Computed values

compound, symmetry, functional, remark, energy of mixing from MnSb2O6 and MnBi2O6 in the P-31m structure [meV/atom]
MnBiSbO₆, P312, HISS, doubtful: the cell and its end members may not have kept one structure, 6.058